Relaxed structures from a DFT study of these cases:
- a Si vacancy with added 2 H near the interface of SiO2 on Si0.75Ge0.25(001) strained to Si
- a Si vacancy near the interface of SiO2 on Si0.75Ge0.25(001) strained to Si

They can include metastable forms and reference structures, such as a clean host or a free molecule. Learned potentials proposed many of the starting structures, and made any amorphous part.

A periodic cell (Ge20H8O69Si112, charge -1, net moment 1 μB), relaxed in r2SCAN:
209
Lattice="10.8886 0 0 0 10.8886 0 0.5327 0.1803 30.2467" pbc="T T T"
O 2.814 8.208 0.14
O 8.327 2.72 0.237
Si 4.398 4.126 0.641
Si 1.655 7.114 0.587
Si 3.935 9.33 0.624
Si 1.281 1.295 0.709
Si 9.143 9.117 0.745
Si 7.25 1.577 0.757
Si 9.439 3.793 0.831
Si 7.451 7.393 0.757
Si 2.808 5.429 1.843
Si 5.579 8.218 1.94
Si 2.828 0.053 1.964
Si 5.685 2.783 2.049
Si 8.32 5.538 1.963
Si 0.098 8.217 1.958
Si 8.291 10.865 2.09
Si 0.044 2.623 2.174
Si 4.215 1.42 3.32
Si 1.498 4.088 3.317
Si 4.202 6.79 3.257
Si 1.47 9.568 3.339
Si 6.999 4.165 3.396
Si 9.702 6.823 3.367
Si 6.851 9.569 3.405
Si 9.61 1.294 3.517
Si 2.877 2.779 4.705
Ge 5.533 5.463 4.744
Si 2.868 8.188 4.652
Si 8.302 8.206 4.702
Ge 5.51 0.043 4.786
Si 8.31 2.773 4.781
Ge 0.138 5.432 4.757
Ge 0.125 10.837 4.837
Ge 1.521 1.415 6.144
Ge 1.533 6.852 6.131
Ge 6.956 6.857 6.135
Si 4.156 9.518 6.133
Ge 6.927 1.431 6.181
Si 4.188 4.095 6.159
Si 9.661 4.082 6.177
Si 9.606 9.499 6.191
Si 11.018 2.749 7.547
Si 8.302 5.447 7.526
Si 2.866 5.463 7.545
Si 5.558 8.215 7.509
Si 10.997 8.172 7.531
Si 2.848 10.895 7.525
Si 5.548 2.781 7.559
Si 8.293 10.912 7.554
Si 4.185 1.398 8.878
Si 9.631 1.42 8.914
Si 1.506 4.083 8.901
Si 6.948 4.106 8.917
Si 4.23 6.848 8.885
Si 9.65 6.808 8.889
Si 1.475 9.541 8.874
Si 6.916 9.551 8.897
Si 2.884 8.227 10.226
Si 8.278 8.168 10.228
Si 2.881 2.755 10.281
Si 8.316 2.802 10.326
Ge 10.987 5.405 10.284
Ge 5.578 5.472 10.306
Ge 5.532 10.933 10.278
Ge 10.991 10.905 10.269
Ge 1.569 6.806 11.594
Si 9.597 9.512 11.603
Ge 1.513 1.397 11.689
Ge 6.907 1.436 11.712
Si 4.225 4.082 11.704
Ge 6.994 6.829 11.745
Si 4.156 9.587 11.676
Si 9.598 4.171 11.789
Si 11.013 8.151 12.862
Si 11 2.753 13.041
Si 5.54 8.253 12.991
Si 8.221 10.817 12.995
Si 2.903 5.453 13.066
Si 2.836 10.904 13.137
Si 5.555 2.804 13.174
Si 8.407 5.625 13.272
H 10.128 7.192 13.607
Si 9.614 1.286 14.252
Si 1.417 9.392 14.305
Si 1.529 4.074 14.401
Si 4.271 6.885 14.381
Si 6.881 9.5 14.442
Si 4.178 1.428 14.536
Si 7.019 4.172 14.484
H 10.168 6.324 15.492
Si 10.864 10.686 15.559
Si 8.366 2.638 15.703
Si 8.264 8.049 15.672
Si 2.784 8.116 15.723
Ge 5.768 5.718 15.846
Si 3.009 2.973 15.925
Ge 5.559 10.913 15.89
Ge 11.168 5.289 16.005
O 1.064 0.755 16.336
Si 9.351 9.625 16.991
Si 7.309 1.112 17.138
Si 10.072 3.497 17.056
Si 4.229 4.568 17.087
Si 3.945 9.598 17.086
Si 1.872 6.515 17.214
Si 0.818 1.9 17.448
O 2.305 2.567 17.409
Ge 6.931 7.199 17.48
O 8.362 10.823 17.593
O 3.119 5.595 17.752
H 3.024 10.511 17.818
O 5.046 3.862 18.309
O 9.985 8.891 18.333
H 9.656 3.803 18.44
O 6.873 1.947 18.483
O 1.147 7.19 18.511
Si 5.327 8.549 18.606
O 0.397 1.134 18.812
Si 6.355 3.354 19.092
O 7.55 4.457 19.131
Si 10.623 7.642 19.145
O 9.597 6.372 19.177
Si 8 6.019 19.342
O 5.923 9.844 19.463
O 4.721 7.544 19.774
Si 10.941 1.213 20.376
O 5.869 3.096 20.603
O 10.98 8.14 20.649
O 9.342 1.164 20.71
O 0.672 2.592 20.92
O 7.739 6.321 20.944
O 4.635 0.793 21.02
Si 5.63 10.411 20.951
O 0.697 10.765 21.043
O 3.27 2.992 21.226
Si 4.553 7.682 21.377
Si 4.724 2.351 21.454
O 1.589 4.966 21.642
Si 10.902 9.417 21.627
O 7.027 10.913 21.572
Si 8.585 0.26 21.834
Si 1.794 3.346 21.791
O 3.03 7.281 21.756
O 4.93 9.208 21.797
O 9.326 9.711 21.897
O 5.519 6.682 22.197
Si 7.018 6.118 22.381
Si 2.333 6.069 22.562
O 6.992 4.562 22.86
O 5.208 2.542 22.994
O 0.757 9.113 23.022
O 8.735 0.993 23.263
O 1.56 2.819 23.301
O 3.487 5.243 23.345
O 7.713 6.972 23.578
O 1.347 6.659 23.695
Si 6.208 3.514 23.823
H 2.022 3.236 24.034
Si 0.659 8.027 24.203
O 10.023 7.698 24.533
Si 8.092 1.222 24.716
O 7.209 2.577 24.68
O 5.352 4.375 24.899
Si 3.931 5.128 24.882
Si 8.561 7.21 24.933
O 7.188 10.814 25.133
O 2.76 4.215 25.547
O 1.359 8.603 25.525
O 4.047 6.585 25.557
O 9.324 1.443 25.742
O 8.663 5.806 25.754
O 7.942 8.374 25.888
O 5.429 8.85 25.941
Si 6.878 9.572 26.138
H 2.818 10.597 26.072
O 0.755 2.71 26.384
Si 4.545 7.676 26.648
Si 2.14 9.439 26.664
Si 2.032 3.585 26.844
Si 10.154 2.246 26.865
O 9.346 3.614 27.212
Si 8.952 5.191 27.224
O 3.251 8.412 27.291
O 3.108 2.634 27.58
O 6.923 10.205 27.636
O 5.276 4.176 27.653
O 1.626 4.808 27.809
O 5.416 6.855 27.751
O 1.091 9.97 27.778
O 10.175 6.041 27.899
O 5.368 1.468 27.965
O 10.351 1.202 28.094
O 7.6 5.356 28.088
Si 4.562 2.839 28.253
Si 6.015 5.464 28.336
Si 6.153 0.253 28.713
Si 0.57 5.556 28.775
Si 11.022 10.784 28.798
O 9.912 9.766 29.408
O 1.368 6.763 29.496
O 5.103 10.213 29.525
H 7.701 7.346 29.567
O 7.223 0.956 29.69
O 4.418 3.134 29.839
O 10.904 4.482 29.836
O 5.743 5.393 29.937
H 2.335 2.425 29.97
O 0.963 0.363 30.097

A periodic cell (Ge20H8O69Si112, charge -1, net moment 1 μB), relaxed in r2SCAN:
209
Lattice="10.8886 0 0 0 10.8886 0 0.5327 0.1803 30.2467" pbc="T T T"
O 2.833 8.186 0.143
O 8.346 2.697 0.241
Si 4.427 4.113 0.644
Si 1.676 7.093 0.597
Si 3.951 9.31 0.627
Si 1.3 1.272 0.712
Si 9.161 9.096 0.745
Si 7.266 1.559 0.765
Si 9.46 3.766 0.834
Si 7.474 7.368 0.752
Si 2.833 5.408 1.847
Si 5.601 8.194 1.933
Si 2.843 0.027 1.968
Si 8.341 5.512 1.958
Si 0.117 8.194 1.964
Si 5.703 2.762 2.056
Si 8.309 10.84 2.093
Si 0.065 2.598 2.176
Si 4.236 1.389 3.321
Si 1.524 4.057 3.315
Si 4.228 6.766 3.257
Si 1.492 9.54 3.344
Si 7.026 4.14 3.397
Si 9.723 6.788 3.366
Si 6.872 9.535 3.403
Si 9.635 1.264 3.518
Si 2.897 2.742 4.705
Ge 5.559 5.435 4.741
Si 2.895 8.158 4.654
Si 8.32 8.166 4.7
Si 8.335 2.742 4.779
Ge 0.161 5.395 4.754
Ge 0.147 10.806 4.841
Ge 5.528 10.894 4.784
Si 4.214 4.061 6.146
Ge 1.554 6.818 6.121
Ge 6.974 6.823 6.143
Si 4.181 9.483 6.143
Ge 1.546 1.377 6.152
Ge 6.955 1.39 6.169
Si 9.692 4.038 6.179
Si 9.634 9.45 6.18
Si 5.569 2.737 7.539
Si 2.887 5.427 7.524
Si 8.337 5.412 7.516
Si 0.139 8.135 7.53
Si 5.576 8.177 7.528
Si 2.866 10.851 7.536
Si 8.316 10.857 7.531
Si 0.153 2.701 7.563
Si 9.671 1.314 8.905
Si 4.211 1.361 8.868
Si 1.54 4.055 8.891
Si 6.979 4.058 8.88
Si 4.217 6.812 8.887
Si 9.681 6.771 8.886
Si 1.498 9.492 8.896
Si 6.953 9.516 8.901
Ge 5.585 5.417 10.247
Si 8.343 8.155 10.234
Si 2.905 2.717 10.265
Si 8.325 2.69 10.252
Ge 11.047 5.398 10.277
Si 2.871 8.169 10.274
Ge 11.003 10.802 10.328
Ge 5.549 10.888 10.269
Si 9.68 4.003 11.641
Ge 6.971 6.814 11.646
Ge 1.556 1.345 11.674
Ge 6.932 1.38 11.702
Si 4.263 4.045 11.67
Ge 1.53 6.801 11.709
Si 9.678 9.361 11.733
Si 4.18 9.55 11.68
Si 11.073 2.712 13.036
Si 8.303 5.349 12.962
Si 2.964 5.412 13.037
Si 5.578 8.218 12.987
Si 8.275 10.782 12.979
Si 2.875 10.886 13.141
Si 5.573 2.769 13.153
Si 10.929 7.925 13.176
H 9.256 6.239 13.687
Si 9.63 1.282 14.234
Si 1.429 9.398 14.294
Si 1.582 4.087 14.385
Si 4.283 6.886 14.369
Si 6.877 9.541 14.418
Si 4.199 1.43 14.545
Si 7.01 4.135 14.482
H 8.962 7.243 15.338
Ge 11.123 5.606 15.605
Si 10.919 10.745 15.568
Si 8.44 2.693 15.679
Si 2.833 8.176 15.704
Ge 5.8 5.742 15.826
Si 3.039 2.994 15.931
Ge 5.616 10.96 15.904
Si 8.138 8.302 15.951
O 1.044 0.922 16.297
Si 10.158 3.778 16.849
Si 7.359 1.219 17.141
Si 4.235 4.615 17.074
Si 1.838 6.549 17.083
Si 3.967 9.661 17.078
Si 9.432 9.796 17.112
Si 0.792 2.082 17.403
O 2.329 2.637 17.427
Ge 6.84 7.199 17.576
O 3.083 5.632 17.663
H 3.02 10.603 17.738
O 8.435 10.987 17.682
H 9.672 4.152 18.194
O 5.044 4.001 18.353
O 1.105 7.181 18.409
O 10.049 9.016 18.425
O 6.834 2.045 18.451
Si 5.264 8.592 18.649
O 11.169 1.317 18.745
Si 6.345 3.435 19.11
Si 10.657 7.689 19.14
O 7.572 4.502 19.184
O 9.572 6.473 19.196
Si 7.999 6.069 19.39
O 5.919 9.859 19.501
O 4.642 7.6 19.814
Si 10.908 1.287 20.329
O 5.858 3.127 20.611
O 11.081 8.151 20.64
O 9.323 1.223 20.725
O 0.662 2.637 20.917
O 0.691 10.812 20.925
O 4.636 0.818 21.039
O 7.741 6.373 20.986
Si 5.632 10.437 20.987
O 3.259 3.019 21.226
Si 4.532 7.721 21.422
Si 4.713 2.38 21.458
O 1.582 5.003 21.65
Si 10.94 9.464 21.567
O 7.034 10.935 21.598
Si 8.599 0.274 21.831
Si 1.784 3.381 21.792
O 3.015 7.332 21.818
O 4.936 9.24 21.846
O 9.354 9.73 21.816
O 5.504 6.701 22.212
Si 7.006 6.147 22.411
Si 2.305 6.105 22.588
O 6.991 4.585 22.869
O 5.192 2.572 22.999
O 0.777 9.194 22.982
O 8.767 0.952 23.286
O 1.546 2.849 23.299
O 3.453 5.27 23.37
O 7.693 6.996 23.613
O 1.293 6.708 23.69
Si 6.208 3.528 23.823
H 2.019 3.252 24.034
Si 0.649 8.111 24.168
O 9.999 7.827 24.495
Si 8.093 1.214 24.72
O 7.213 2.572 24.654
O 5.355 4.392 24.9
Si 3.925 5.131 24.896
Si 8.579 7.252 24.939
O 7.18 10.813 25.143
O 1.369 8.673 25.484
O 2.769 4.197 25.555
O 4.036 6.585 25.579
O 8.756 5.843 25.74
O 9.31 1.449 25.76
O 7.937 8.374 25.925
O 5.423 8.85 25.959
H 2.845 10.632 26.101
Si 6.872 9.574 26.153
O 0.757 2.693 26.391
Si 4.53 7.681 26.664
Si 2.143 9.471 26.655
Si 2.033 3.572 26.849
Si 10.151 2.25 26.875
O 9.36 3.633 27.209
Si 8.973 5.212 27.216
O 3.23 8.422 27.288
O 3.107 2.627 27.596
O 6.925 10.206 27.649
O 5.269 4.177 27.653
O 1.62 4.805 27.798
O 5.388 6.859 27.778
O 1.078 9.987 27.76
O 10.176 6.048 27.941
O 5.373 1.468 27.969
O 7.591 5.38 28.029
O 10.34 1.212 28.112
Si 4.565 2.837 28.258
Si 6.014 5.465 28.33
Si 6.153 0.252 28.722
Si 0.581 5.543 28.788
Si 11.019 10.787 28.799
O 9.92 9.758 29.41
O 1.389 6.741 29.509
O 5.102 10.209 29.529
H 7.729 7.32 29.561
O 7.225 0.949 29.7
O 4.433 3.127 29.845
O 10.931 4.451 29.84
O 5.782 5.37 29.937
H 2.363 2.403 29.979
O 0.973 0.352 30.095

A periodic cell (Ge20H8O69Si112, charge -1, net moment 1 μB), relaxed in r2SCAN:
209
Lattice="10.8886 0 0 0 10.8886 0 0.5327 0.1803 30.2467" pbc="T T T"
O 2.814 8.205 0.147
O 8.324 2.716 0.244
Si 4.401 4.121 0.633
Si 1.657 7.109 0.595
Si 3.936 9.326 0.631
Si 1.28 1.29 0.71
Si 9.143 9.113 0.75
Si 7.248 1.57 0.761
Si 9.435 3.788 0.841
Si 7.449 7.389 0.763
Si 2.811 5.423 1.846
Si 5.577 8.213 1.949
Si 2.824 0.05 1.97
Si 8.315 5.534 1.973
Si 0.096 8.211 1.966
Si 5.679 2.777 2.051
Si 8.289 10.859 2.098
Si 0.041 2.615 2.179
Si 4.209 1.417 3.328
Si 1.495 4.083 3.321
Si 4.197 6.785 3.265
Si 1.465 9.565 3.346
Si 6.991 4.16 3.403
Si 9.696 6.821 3.377
Si 6.847 9.564 3.414
Si 9.606 1.29 3.527
Si 2.872 2.775 4.716
Si 2.862 8.183 4.66
Si 8.294 8.203 4.717
Ge 5.504 0.039 4.794
Si 8.303 2.769 4.79
Ge 0.132 5.428 4.763
Ge 5.526 5.458 4.754
Ge 0.119 10.833 4.849
Ge 1.523 6.851 6.141
Ge 6.946 6.851 6.15
Si 4.149 9.514 6.142
Ge 1.513 1.413 6.158
Ge 6.919 1.427 6.191
Si 4.179 4.094 6.172
Si 9.653 4.08 6.186
Si 9.597 9.5 6.205
Si 8.293 5.44 7.541
Si 5.545 8.21 7.523
Si 10.986 8.171 7.544
Si 2.842 10.89 7.537
Si 5.541 2.777 7.57
Si 11.008 2.751 7.562
Si 2.851 5.461 7.557
Si 8.285 10.915 7.571
Si 4.176 1.397 8.89
Si 9.621 1.429 8.935
Si 1.494 4.084 8.922
Si 6.94 4.096 8.935
Si 4.21 6.845 8.901
Si 9.64 6.804 8.902
Si 1.463 9.542 8.888
Si 6.905 9.547 8.907
Si 2.857 8.222 10.247
Si 8.267 8.163 10.24
Si 2.87 2.75 10.298
Ge 10.974 5.408 10.309
Ge 5.553 5.456 10.312
Ge 5.524 10.931 10.287
Ge 10.989 10.919 10.283
Si 8.312 2.808 10.363
Ge 1.553 6.799 11.635
Si 9.595 9.518 11.6
Ge 1.496 1.415 11.722
Ge 6.901 1.42 11.733
Si 4.207 4.073 11.727
Ge 6.96 6.821 11.739
Si 4.129 9.598 11.678
Si 9.598 4.184 11.835
Si 10.981 8.157 12.886
Si 5.508 8.25 12.972
Si 8.222 10.794 13.012
Si 11.016 2.788 13.1
Si 2.871 5.42 13.101
Si 5.543 2.782 13.186
Si 2.82 10.908 13.155
Si 8.346 5.628 13.313
H 10.067 7.213 13.618
Si 9.59 1.304 14.262
Si 1.418 9.375 14.335
Si 4.247 6.884 14.366
Si 6.904 9.419 14.428
Si 6.994 4.131 14.52
Si 1.467 4.151 14.52
Si 4.176 1.413 14.561
Si 8.205 7.587 15.381
Si 10.939 10.78 15.551
Si 2.764 8.073 15.742
Si 8.402 2.656 15.758
Ge 10.893 5.589 15.829
Ge 5.753 5.73 15.838
Ge 5.582 10.861 15.88
Si 3.016 2.988 15.952
H 9.22 8.728 16.036
O 1.13 0.881 16.276
Si 10.15 3.64 17.002
Si 7.296 1.113 17.127
Si 4.219 4.588 17.108
Si 3.961 9.551 17.074
Si 1.779 6.434 17.167
Si 9.546 9.807 17.151
Si 0.836 1.992 17.43
O 2.353 2.591 17.469
Ge 7.022 7.185 17.465
O 8.324 10.776 17.601
O 3.075 5.579 17.747
H 3.066 10.475 17.83
O 5.068 3.908 18.324
H 9.704 3.854 18.398
O 9.985 8.885 18.41
O 6.836 1.924 18.478
O 1.151 7.175 18.504
Si 5.386 8.537 18.577
O 0.339 1.136 18.735
Si 6.36 3.345 19.096
O 7.584 4.415 19.148
O 9.616 6.358 19.227
Si 10.657 7.605 19.185
Si 8.024 5.978 19.354
O 5.946 9.845 19.437
O 4.821 7.507 19.746
Si 10.937 1.214 20.317
O 5.872 3.083 20.605
O 9.345 1.166 20.69
O 11.021 8.12 20.682
O 0.691 2.588 20.846
O 7.736 6.294 20.947
Si 5.645 10.4 20.927
O 4.644 0.776 21.008
O 0.704 10.763 20.971
O 3.275 2.974 21.224
Si 4.588 7.657 21.341
Si 4.727 2.333 21.449
O 1.594 4.963 21.598
Si 10.927 9.432 21.615
O 7.04 10.9 21.556
O 3.056 7.259 21.687
Si 8.595 0.263 21.821
Si 1.788 3.342 21.751
O 4.948 9.187 21.761
O 9.35 9.722 21.879
O 5.524 6.663 22.203
Si 7.022 6.096 22.387
Si 2.336 6.072 22.513
O 6.993 4.542 22.868
O 5.209 2.517 22.991
O 0.781 9.169 23.02
O 8.73 0.998 23.25
O 1.511 2.823 23.256
O 3.468 5.243 23.325
O 1.345 6.69 23.626
O 7.718 6.955 23.579
Si 6.199 3.495 23.824
H 1.958 3.239 24
Si 0.668 8.049 24.173
O 10.026 7.725 24.49
Si 8.094 1.216 24.71
O 7.197 2.562 24.688
O 5.329 4.36 24.885
Si 3.915 5.128 24.862
Si 8.58 7.21 24.922
O 7.204 10.799 25.129
O 2.737 4.23 25.536
O 4.048 6.586 25.536
O 1.367 8.585 25.512
O 9.33 1.443 25.73
O 8.71 5.807 25.741
O 7.955 8.362 25.888
O 5.44 8.839 25.936
Si 6.889 9.56 26.137
H 2.808 10.591 26.068
O 0.759 2.704 26.379
Si 4.547 7.667 26.635
Si 2.138 9.427 26.656
Si 2.035 3.582 26.838
Si 10.157 2.24 26.859
O 9.353 3.611 27.21
Si 8.969 5.191 27.217
O 3.255 8.406 27.281
O 3.123 2.631 27.557
O 5.298 4.16 27.644
O 6.927 10.194 27.636
O 5.409 6.839 27.74
O 1.631 4.789 27.824
O 1.083 9.95 27.77
O 10.188 6.036 27.904
O 5.37 1.454 27.966
O 10.352 1.192 28.085
O 7.609 5.369 28.065
Si 4.571 2.831 28.244
Si 6.024 5.455 28.325
Si 6.158 0.242 28.715
Si 0.577 5.547 28.785
Si 11.024 10.775 28.793
O 9.913 9.765 29.413
O 1.376 6.756 29.501
O 5.109 10.203 29.531
H 7.697 7.341 29.573
O 7.226 0.95 29.691
O 4.416 3.133 29.828
O 10.901 4.48 29.848
O 5.754 5.381 29.927
H 2.336 2.429 29.979
O 0.975 0.359 30.084

A periodic cell (Ge20H8O69Si112), relaxed in r2SCAN:
209
Lattice="10.8886 0 0 0 10.8886 0 0.5327 0.1803 30.2467" pbc="T T T"
O 2.858 8.19 0.149
O 8.369 2.707 0.253
Si 4.454 4.112 0.641
Si 1.699 7.096 0.592
Si 3.974 9.314 0.633
Si 1.322 1.276 0.711
Si 7.292 1.562 0.765
Si 9.484 3.774 0.845
Si 7.504 7.369 0.768
Si 9.189 9.099 0.753
Si 2.86 5.412 1.842
Si 5.629 8.2 1.94
Si 2.866 0.033 1.974
Si 8.374 5.52 1.983
Si 0.147 8.202 1.966
Si 5.733 2.768 2.059
Si 8.339 10.847 2.095
Si 0.094 2.603 2.181
Si 4.265 1.399 3.323
Si 1.556 4.065 3.315
Si 4.255 6.77 3.256
Si 1.519 9.546 3.35
Si 7.051 4.144 3.407
Si 9.764 6.805 3.38
Si 6.904 9.547 3.406
Si 9.661 1.272 3.521
Si 2.934 2.76 4.708
Ge 5.585 5.446 4.745
Si 2.928 8.167 4.653
Si 8.356 8.186 4.706
Si 8.366 2.751 4.785
Ge 0.21 5.411 4.761
Ge 0.174 10.817 4.842
Ge 5.565 10.911 4.787
Ge 1.575 1.396 6.14
Ge 1.618 6.821 6.142
Ge 7.008 6.837 6.137
Si 4.214 9.496 6.133
Ge 6.989 1.403 6.184
Si 4.252 4.072 6.161
Si 9.721 4.067 6.168
Si 9.666 9.47 6.193
Si 0.19 2.742 7.537
Si 8.362 5.428 7.518
Si 0.176 8.136 7.522
Si 5.614 8.195 7.517
Si 2.903 10.873 7.515
Si 5.612 2.758 7.557
Si 2.961 5.443 7.57
Si 8.351 10.877 7.556
Si 4.239 1.379 8.861
Si 9.7 1.396 8.888
Si 1.569 4.073 8.894
Si 7.016 4.089 8.912
Si 4.337 6.825 8.935
Si 9.707 6.784 8.881
Si 1.545 9.499 8.856
Si 6.966 9.524 8.907
Si 8.353 8.149 10.231
Si 2.938 8.192 10.235
Ge 11.066 10.881 10.222
Si 2.949 2.748 10.258
Si 8.355 2.742 10.295
Ge 11.045 5.391 10.277
Ge 5.568 10.909 10.269
Ge 5.731 5.458 10.378
Ge 1.615 1.332 11.626
Ge 1.591 6.801 11.613
Si 9.64 9.545 11.563
Ge 6.927 1.424 11.7
Si 9.723 4.029 11.729
Si 4.283 4.082 11.688
Si 4.234 9.534 11.674
Ge 7.218 6.805 11.865
Si 11.052 8.223 12.835
Si 11.094 2.621 12.994
Si 2.925 5.417 13.042
Si 5.624 8.195 12.997
Si 8.243 10.814 12.974
Si 2.91 10.89 13.11
Si 5.584 2.802 13.164
Si 8.647 5.358 13.353
H 10.181 7.367 13.681
Si 9.592 1.291 14.244
Si 1.523 4.021 14.331
Si 4.264 6.887 14.339
Si 1.406 9.498 14.286
Si 6.85 9.561 14.425
Si 4.19 1.435 14.536
Si 7.007 4.159 14.536
Ge 10.776 5.345 15.428
H 9.084 7.42 15.425
Si 2.762 8.17 15.613
Si 10.833 10.752 15.608
Si 8.329 2.621 15.709
Si 2.98 2.961 15.913
Ge 5.719 5.747 15.851
Ge 5.524 10.913 15.921
Si 8.097 8.366 15.994
O 1.01 0.898 16.307
Si 10.039 3.639 16.918
Si 1.571 6.586 16.856
Si 4.069 4.646 17.032
Si 3.855 9.607 17.082
Si 7.204 1.214 17.17
Si 9.314 9.87 17.197
Si 0.768 2.032 17.439
O 2.292 2.612 17.42
O 2.756 5.583 17.416
Ge 6.775 7.208 17.557
H 2.902 10.556 17.719
O 8.321 0.167 17.772
H 9.602 4.127 18.24
O 0.875 7.211 18.188
O 6.589 2.12 18.378
O 4.829 4.136 18.39
O 9.899 9.07 18.507
Si 5.186 8.566 18.65
O 11.164 1.264 18.775
Si 6.147 3.505 19.088
O 7.415 4.528 19.132
Si 10.534 7.698 19.107
O 9.466 6.472 19.168
Si 7.895 6.074 19.385
O 5.838 9.842 19.478
O 4.6 7.55 19.805
Si 10.874 1.228 20.361
O 5.716 3.173 20.594
O 11.086 8.103 20.577
O 9.284 1.134 20.715
O 0.676 10.758 20.936
O 4.628 0.8 21.034
O 0.585 2.591 20.958
O 7.675 6.362 20.979
Si 5.589 10.399 20.984
O 3.169 2.929 21.297
Si 4.479 7.678 21.421
Si 4.651 2.355 21.482
Si 10.933 9.393 21.551
O 7.012 10.835 21.59
O 1.532 4.953 21.68
Si 8.576 0.181 21.831
Si 1.701 3.331 21.849
O 2.967 7.269 21.804
O 4.866 9.206 21.822
O 9.344 9.642 21.801
O 5.462 6.682 22.222
Si 6.963 6.126 22.419
Si 2.278 6.049 22.609
O 6.963 4.558 22.847
O 5.188 2.531 23
O 0.784 9.109 22.951
O 8.758 0.867 23.279
O 1.437 2.827 23.359
O 3.444 5.22 23.368
O 7.66 6.965 23.619
O 1.292 6.655 23.731
Si 6.205 3.493 23.817
H 1.921 3.222 24.091
Si 0.635 8.065 24.172
O 9.976 7.799 24.461
O 7.232 2.543 24.622
Si 8.105 1.182 24.715
O 5.356 4.353 24.897
Si 3.93 5.101 24.895
Si 8.565 7.224 24.935
O 7.186 10.796 25.163
O 1.333 8.659 25.484
O 2.773 4.179 25.568
O 4.059 6.563 25.559
O 9.331 1.442 25.74
O 8.762 5.819 25.733
O 7.934 8.347 25.927
O 5.424 8.841 25.968
H 2.846 10.598 26.072
Si 6.878 9.554 26.166
O 0.771 2.684 26.412
Si 2.138 9.448 26.642
Si 4.532 7.661 26.654
Si 10.158 2.237 26.871
Si 2.05 3.558 26.87
O 9.362 3.616 27.212
Si 8.987 5.198 27.213
O 3.219 8.389 27.267
O 3.128 2.614 27.611
O 5.293 4.166 27.655
O 6.944 10.183 27.664
O 1.649 4.793 27.821
O 5.388 6.846 27.775
O 1.095 9.982 27.761
O 10.197 6.033 27.929
O 5.403 1.46 27.969
O 7.609 5.387 28.03
O 10.336 1.194 28.107
Si 4.591 2.826 28.261
Si 6.03 5.46 28.326
Si 6.181 0.247 28.726
Si 0.6 5.544 28.789
Si 11.037 10.784 28.796
O 9.946 9.752 29.42
O 1.403 6.75 29.51
O 5.125 10.216 29.543
H 7.765 7.305 29.579
O 7.252 0.947 29.705
O 4.468 3.116 29.852
O 10.948 4.467 29.856
O 5.803 5.371 29.936
H 2.394 2.415 29.991
O 0.994 0.364 30.088
